Calculated properties

compound & system & functional & remark & interfacial N–Mo contact density (N in the film, Mo in the electrode) [per nm²] & minimum d(N–Mo) across the interface (film N, electrode Mo) [Å] & mean contact distance d(N_film–Mo_electrode) [Å] & interfacial Ga–Mo contact density (Ga in the film, Mo in the electrode) [per nm²] & minimum d(Ga–Mo) across the interface (film Ga, electrode Mo) [Å] & mean contact distance d(Ga_film–Mo_electrode) [Å] \\
\hline
(0001)-oriented wurtzite Al$_{0.67}$Sc$_{0.33}$N between shorted (110)-oriented molybdenum electrodes & 8 cation planes thick, ordered alloy with zigzag chains of the rarer cation, bcc Mo strained to fit the film, single domain, with Ga in place of all the outermost cations at its top interface, polarized toward the top interface, at the interface that the polarization points toward & r2SCAN+rVV10 & not checked against measurements & 1.2 & 2.44 & 2.44 & 24.1 & 2.64 & 2.86 \\